Simulation summary

Compound; Space group; Functional; Remark; Result
ZrRe15O32; No. 5; r²SCAN; the magnetic order is undecided; "maximum local magnetic moment 0.33 μ_B; J_s 0.00 T"
CrTiSbO6; Cmm2; r2SCAN+U; -; "maximum local magnetic moment 2.43 μ_B; J_s 0.00 T; FM stabilisation energy against the most favourable competing order -2 meV per magnetic atom"
CeTb3Se6; No. 146; r²SCAN; 4f moments left out; "maximum local magnetic moment 1.02 μ_B; J_s 0.00 T; FM stabilisation energy against the most favourable competing order -2 meV per magnetic atom"
Ca12Gd5AlTa6O36; No. 2; r²SCAN; the magnetic order is undecided; "maximum local magnetic moment 6.83 μ_B; J_s 0.52 T"